Calculated properties

Formula	System	Theory	Remark	Thermodynamic energy threshold E_thr at 0 K [eV]
electron-impact ion-pair formation from gas-phase CCl2Br2 giving CClBr2⁺ and Cl⁻	-	B2GP-PLYP-D3(BJ)//ωB97X-D3(BJ)	not checked against measurements	7.14
F-atom loss on electron ionization of gaseous FeF(CO)4 (products: Fe(CO)4⁺ + F + 2 e⁻)	-	ωB97M-V//ωB97X-D3(BJ)	not checked against measurements; a ground state's spin is unsure	10.92
gas-phase ion-pair formation e⁻ + SiCl3(OMe) → SiCl3⁻ + OCH3⁺ (rearranged) + e⁻	-	B2GP-PLYP-D3(BJ)//ωB97X-D3(BJ)	not checked against measurements	9.34
electron-impact ion-pair formation from gas-phase GeClBr2 giving GeClBr⁺ and Br⁻	-	ωB97M-V//ωB97X-D3(BJ)	not checked against measurements	7.95
the gas-phase dissociative ionization e⁻ + TeH(SH) → TeH + SH⁺ + 2 e⁻	-	B2GP-PLYP-D3(BJ)//ωB97X-D3(BJ)	not checked against measurements	12.35
the gas-phase dissociative ionization e⁻ + TaCl2Br3 → TaCl2Br2⁺ + Br + 2 e⁻	-	r2SCAN-D4//ωB97X-D3(BJ)	not checked against measurements	9.94
gas-phase dissociative ionization e⁻ + WOCl4(OMe2) → WCl4(OMe2)⁺ + O + 2 e⁻	-	ωB97M-V//ωB97X-D3(BJ)	not checked against measurements	13.29
gas-phase dissociative electron attachment e⁻ + TeMe(SH) → TeMe + SH⁻	-	PBE0-D3(BJ)//ωB97X-D3(BJ)	not checked against measurements	0.06
gas-phase ion-pair formation e⁻ + SnCp → Sn⁺ + Cp⁻ + e⁻	-	B2GP-PLYP-D3(BJ)//ωB97X-D3(BJ)	not checked against measurements	7.75
gas-phase dipolar dissociation e⁻ + InH3(C2H4) → InH3⁻ + C2H4⁺ + e⁻	-	CCSD(T)//ωB97X-D3(BJ)	not checked against measurements	10.23
gas-phase dissociative ionization e⁻ + AlEt2Cl → AlEt2 + Cl⁺ + 2 e⁻	-	r2SCAN-D4//ωB97X-D3(BJ)	not checked against measurements	18.22
the gas-phase dissociative ionization e⁻ + SiMe2(CF3) → SiMe2⁺ + CF3 + 2 e⁻	-	r2SCAN-D4//ωB97X-D3(BJ)	not checked against measurements	10.29
the gas-phase dissociative electron attachment e⁻ + InH(OH2) → In(OH2)⁻ (as loosely held pieces) + H	-	ωB97M-V//ωB97X-D3(BJ)	not checked against measurements	2.18
gas-phase dissociative ionization e⁻ + EtCp → C5H4⁺ (SMILES [C]1C=CC=C1) + C2H5 + 2 e⁻	parent molecule: ethylcyclopentadienyl radical	CCSD(T)//ωB97X-D3(BJ)	not checked against measurements	13.05
gas-phase dissociative ionization e⁻ + HfCl3(Me-amd) → HfCl3 + Me-amd⁺ (rearranged) + 2 e⁻	Me-amd: N,N'-dimethylacetamidinato	PBE0-D3(BJ)//ωB97X-D3(BJ)	not checked against measurements	13.25
gas-phase DEA channel ReO2(NH2) + e⁻ → ReO2 + NH2⁻	-	ωB97M-V//ωB97X-D3(BJ)	not checked against measurements	4.05
gas-phase negative ion formation via e⁻ + CF3CH2OH → CF2CH2OH⁻ + F	parent molecule: 2,2,2-trifluoroethanol	CCSD(T)//ωB97X-D3(BJ)	not checked against measurements	4.23
gas-phase dissociative ionization e⁻ + GeCl2(OEt) → GeCl(OEt) + Cl⁺ + 2 e⁻	-	ωB97M-V//ωB97X-D3(BJ)	not checked against measurements	14.78
the gas-phase dissociative ionization e⁻ + SiCl2(NEtMe) → SiCl2 + NEtMe⁺ (rearranged) + 2 e⁻	-	B2GP-PLYP-D3(BJ)//ωB97X-D3(BJ)	not checked against measurements	7.49
dissociative electron attachment to gas-phase ReOCl yielding O⁻ and ReCl	-	r2SCAN-D4//ωB97X-D3(BJ)	not checked against measurements; a ground state's spin is unsure	5.64
the gas-phase dissociative electron attachment e⁻ + PtS2 → PtS + S⁻	-	ωB97M-V//ωB97X-D3(BJ)	not checked against measurements; spin-contaminated	1.12
gas-phase negative ion formation via e⁻ + MoF2 → MoF⁻ + F	-	r2SCAN-D4//ωB97X-D3(BJ)	not checked against measurements; a ground state's spin is unsure	4.63
gas-phase dissociative electron attachment e⁻ + i-C3F7I → i-C3F7⁻ + I	parent molecule: heptafluoro-2-iodopropane	ωB97M-V//ωB97X-D3(BJ)	not checked against measurements	-0.50
gas-phase dissociative ionization e⁻ + InF3(OMe2) → InF3⁺ + Me2O + 2 e⁻	-	B2GP-PLYP-D3(BJ)//ωB97X-D3(BJ)	not checked against measurements	14.40